DFT (PBEsol) gives the (1 0 0) surface plane of Ag2GeSSe2 [Cmc21] (12.1 Å film) a conduction band minimum below the vacuum level of 4.62 eV.
DFT-LDA gives the (1 0 0) surface plane of CaCu2GeSe4 [I-42m] (9.1 Å film) a conduction band minimum below the vacuum level of 3.93 eV.
optB86b-vdW gives the (1 0 0) surface plane of bismuth(III) selenide (Bi2Se3) [P21/m] (14.4 Å film) a conduction band minimum below the vacuum level of 4.69 eV.
r2SCAN meta-GGA predicts that the (0 0 1) surface plane of HgPb2Br4 [C2/m] (7.2 Å film) has a conduction band minimum below the vacuum level of 4.52 eV.
r2SCAN meta-GGA gives the (11-20) surface plane of Pb2SeTe [R3m] (4.3 Å film) a conduction band minimum below the vacuum level of 3.58 eV.
r2SCAN meta-GGA predicts that the (0 0 1) surface plane of pyroxene CaZnGe2O6 (7.9 Å film) has a conduction band minimum below the vacuum level of 3.41 eV.
DFT (PBEsol) predicts that a free-standing 2D crystal of Nb2Mo2O11 [R-3m] (1 layer) has a conduction band minimum below the vacuum level of 6.47 eV.
HSE06 hybrid DFT predicts that the (0001) surface plane of neptunium triiodide (NpI3) [P63/m] (9.1 Å film) (remark: not the ground state) has a conduction band minimum below the vacuum level of 3.09 eV.
HSE06 hybrid DFT gives a (11-20) film of FrCrSe2 (about 8 Å thick (on the ordered crystal's own axes), with Na for the outermost Fr) a conduction band minimum below the vacuum level of 3.55 eV.
r2SCAN meta-GGA predicts that the (11-20) surface plane of InGa2BAs4 [R3m] (9.8 Å film) has a conduction band minimum below the vacuum level of 4.14 eV.
DFT-LDA gives the (010) surface of Mg2Zn3SSe4 [Cm] (8.1 Å film) a conduction band minimum below the vacuum level of 4.00 eV.
Measurements on ZnTe (cubic, F-43m) find an electron affinity of 3.5 eV. DFT (PBEsol) predicts that the (1 1 0) surface plane of zinc telluride (ZnTe) [F-43m] (8.6 Å film) has a conduction band minimum below the vacuum level of 3.33 eV.
HSE06 hybrid DFT gives the (1 1 0) surface plane of HfMoO4 [I41/amd] (5.3 Å film) a conduction band minimum below the vacuum level of 2.43 eV.
DFT (PBEsol) predicts that the (11-20) surface plane of CaBi2O6 [P-31m] (8.3 Å film) has a conduction band minimum below the vacuum level of 6.40 eV.
r2SCAN+SOC predicts that the (1 1 0) surface plane of Ba2SrSeO6 [Fm-3m] (11.8 Å film) has a conduction band minimum below the vacuum level of 2.37 eV.
r2SCAN+rVV10 predicts that the (0 0 1) surface plane of pyrite-type lead dioxide (5.4 Å film) has a conduction band minimum below the vacuum level of 6.81 eV.